First-principles data

HSE06-D3//r2SCAN+rVV10 gives PH3 adsorbed on amorphous Al2O3 with 7.2 F per nm² (non-dissociative adsorption, θ = 0.90 nm⁻²) (remark: not checked against measurements; one small patch, and a learned potential made the glass; the surface is metastable, as it has a lower form) a ΔE_ads (negative means binding) of -0.94 eV.